We ran sX-LDA on a neutral O interstitial in GaAl4As3Sb2 [I-4m2] (30-atom cell) and found that its theoretical maximum gap around the Fermi energy is 1.045 eV and its theoretical gap between the highest occupied and lowest unoccupied levels is 1.045 eV.
We ran HSE on a Ti dopant on a Hf site in cubic HfFeZn4 [F-43m] (1/4 substitution) (remark: doubtful: a missing or small moment may come from starting with too little spin, or none) and found that its theoretical maximum gap around the Fermi energy is 0.373 eV and its theoretical gap between the highest occupied and lowest unoccupied levels is 0.373 eV.
We ran r2SCAN+rVV10 on a N dopant on an O site in a sheet of Pb2CdO2I2 (1/10 substitution) and found that its theoretical maximum gap around the Fermi energy is 2.106 eV and its theoretical gap between the highest occupied and lowest unoccupied levels is 0.695 eV.
When a Ge dopant on an As site in monoclinic Zn2Si2P3As [C2] (1/4 substitution) is calculated with HSE, the theoretical maximum gap around the Fermi energy is 0.853 eV, the theoretical gap between the highest occupied and lowest unoccupied levels is 0.441 eV, the total magnetic moment per cell is 1 μ_B and the highest spin moment of any atom is 0.268 μ_B.